4H-SiC, tin incorporated on the carbon sublattice (SnC), 4H polytype, C(h) site, q = +2, no phonon-carrier scattering, directionally averaged by PBEsol (partly with r2SCAN force constants) + T-matrix and Boltzmann transport (remark: the same calculation in r2SCAN missed its lab check on dopants that give free carriers; the defect's scattering is probably a little low; rough, as its electronic state depends on the k-points; the force constants are rough; sensitive to a small gap between the defect's levels) → phonon thermal conductivity at 300 K and a defect density of 1 × 10¹⁷ cm⁻³ 418 W/(m·K), κ_lat(300 K) at a defect concentration of 1×10¹⁸ cm⁻³ 377 W/(m·K), lattice thermal conductivity at 300 K for a defect concentration of 1 × 10¹⁹ cm⁻³ 246 W/(m·K), lattice thermal conductivity at 300 K for a defect concentration of 1 × 10²⁰ cm⁻³ 96.7 W/(m·K)
H2 on defective single-layer MoS2 (unsupported), with 1 in 16 S sites of the top S layer vacant, molecular adsorption, coverage 0.72 nm⁻² by r2SCAN+rVV10 (remark: at best metastable, as a reacted form is lower in r2SCAN+rVV10) → surface preparation energy (distortion to the adsorption geometry) 0.00 eV, E_def(adsorbate) 0.00 eV, interaction energy between the deformed adsorbate and the deformed surface -0.03 eV, E_ads,nl (nonlocal dispersion part of the adsorption energy) -0.03 eV, adsorption-induced change in zero-point energy 0.02 eV, maximum harmonic frequency of the adsorbate 4404 1/cm
regular network O atom close to the interface of amorphous HfO2 on amorphous InGaZn4O7, 4.0 Å into the amorphous InGaZn4O7 from interface 1, total charge +1, reaction: O-H → H on another O, sought towards the channel's middle by HISS (remark: one path at one site in one model; may include a change elsewhere in the stack; not checked against measurements) → E_a,fwd 0.99 eV, backward barrier 1.30 eV, reaction energy -0.30 eV
amorphous InGaZnO4 of low density (5.24 g/cm³), O atom (bonded to 2 In and 2 Ga; 2.98 Å from the defect) at an O vacancy holding two H (charge 0; as two H on metals; the missing O was bonded to 2 Ga and 1 Zn; nearest metals Ga at 1.9 Å, Zn at 2.1 Å, Ga at 2.2 Å, In at 3.4 Å and Ga at 3.7 Å) by LAK on r2SCAN geometries (remark: such values missed their lab check; a learned potential made the glass) → oxygen-17 quadrupolar coupling C_Q -3.20 MHz
vanadium–iridium neutral-atom pair in isolation, pair energy minus the sum of the isolated-atom energies, lowest state found by scalar-relativistic CCSD(T) (remark: not checked against measurements) → pair potential V(r) at r = 0.4 Å 4481.6 eV, pair potential V(r) at r = 0.45 Å 3135.8 eV, pair potential V(r) at r = 0.5 Å 2255.5 eV, pair potential V(r) at r = 0.6 Å 1236.4 eV, pair potential V(r) at r = 0.7 Å 688.8 eV, pair potential V(r) at r = 0.8 Å 388.8 eV
an isolated pair of neutral Fe and As atoms, lowest electronic state found, classical scattering by the repulsive part of the potential, by centre-of-mass energy by scalar-relativistic ωB97M-V (remark: not checked against measurements) → elastic momentum-transfer cross section Q_m at 100 eV 3.66 Å², elastic momentum-transfer cross section Q_m at 300 eV 2.29 Å², elastic momentum-transfer cross section Q_m at 1000 eV 1.21 Å², elastic momentum-transfer cross section Q_m at 3000 eV 0.607 Å²
NO(a) → N(a) + O(a) on the (110) face of molybdenum precovered with oxygen at 10.7 atoms/nm², slab cell with a surface area of 1.12 nm² by rev-vdW-DF2 (remark: this method missed its lab check on clean surfaces' barriers; the layer has a lower arrangement that the search missed; the barrier may be too high, as the path starts above the reactants' lowest state; the layer rearranges into a higher form than its reference, and a lower one may exist; no saddle was found on the path; the clean surface's value is doubtful) → shift in the gas-referenced energy maximum of the proposed path relative to the clean surface 1.04 eV
pristine AlN(10-10) after adsorption of 6.5 HCl/nm², 0.93 nm² slab cell by r2SCAN+rVV10 → mean Bader charge of added H bonded to 1 N 0.42 e, r(H-N), average bond length for added H atoms bonded to 1 N 1.028 angstrom
wurtzite GaN with Yb on 25% of the cation sites, stress-free, one quasi-random Ga36Yb12N48 cell by HSE (remark: not checked against measurements) → unit-cell parameter a 3.332 angstrom, unit-cell edge c 5.259 angstrom
orthorhombic RhSi [Pnma], free-standing [001] nanowire (d = 0.62 nm), 14 atoms per unit cell, composition Rh7Si7, T = 300 K, transport along the wire axis by RPBE on rescaled r2SCAN geometries (remark: not checked against measurements) → ballistic conductance G with a rigid -0.2 eV shift of the Fermi level 0.512 G₀, ballistic conductance G with a rigid -0.1 eV shift of the Fermi level 1.06 G₀, ballistic conductance G with a rigid +0.1 eV shift of the Fermi level 1.03 G₀, ballistic conductance G with a rigid +0.2 eV shift of the Fermi level 1.40 G₀
a-InGaZnO (In:Ga:Zn = 1:2:1) with one O atom replaced by Cl, n-type limit (E_F at the CBM), ½Cl2 and ½O2 reservoirs, O site with pre-defect bonds Ga–O 1.95 and 1.98 Å, Zn–O 2.03 Å, In–O 2.16 Å by r²SCAN (remark: a learned potential made the glass; not checked against measurements; one site in one model) → formation energy of the defect in the +1 charge state 1.42 eV
beta-Si3N4, titanium incorporated on the silicon sublattice (TiSi) by r²SCAN (remark: the spin is unsure) → no. of unpaired electrons for defect charge 0 0.0, no. of unpaired electrons for defect charge -1 1, Ti site-projected magnetic moment inside the PAW augmentation sphere, defect charge -1 0.79 Bohr magnetons